Simulation summary

r2SCAN+rVV10 gives tetragonal Cs₂GeI₂Cl₄ [I4/mmm] a centroid of the occupied I 5p PDOS (E_VBM = 0) of -0.97 eV, a number of 3p electrons per chlorine atom in filled states of 5.5 and a centroid of the occupied Cl 3p PDOS (E_VBM = 0) of -2.41 eV.

r2SCAN+U predicts that triclinic Sr₂CoPdO₆ [P1̄] has an average volume per atom of 12.0 Å³ per atom.

HSE06 predicts that tetragonal Cs₃Sr₂F₇ [I4/mmm] has a calculated smallest direct gap of 7.90 eV and a calculated electronic band gap E_g with SOC included of 7.87 eV.

r2SCAN+rVV10 gives Ba4PHS2 [Imma] a number of 3p electrons per sulfur atom in filled states of 5.5 and a centroid of the occupied S 3p PDOS (E_VBM = 0) of -2.50 eV.

r2SCAN+rVV10 gives Sr3Y3MgTe8 [R-3m] a N(E_F) including spin-orbit coupling of 0.24 per eV per atom.

r2SCAN+U gives rhombohedral MnCr₂TiO₆ [R3] a number of 2p electrons per oxygen atom in filled states of 5.0 and a centroid of the occupied O 2p PDOS (E_VBM = 0) of -4.01 eV.

r2SCAN predicts that tetragonal Fe₃Pt₁₂Al [P4/mmm] has a net magnetization of 0.00 μB per atom.

r2SCAN gives Ni9GeAs2 [P4/mmm] a R(450 nm) of 54 %, a R(550 nm) of 66 %, a R(633 nm) of 70 % and a R(650 nm) of 71 %.